Calculated properties

According to optB86b-vdW, Al₄PN₃ in P-43m has a HV (empirical estimate) of 12.81 GPa, a polycrystalline P-wave velocity of 9.502 km s⁻¹, an isotropic aggregate VS of 5.362 km s⁻¹ and a θD^el of 760.5 K.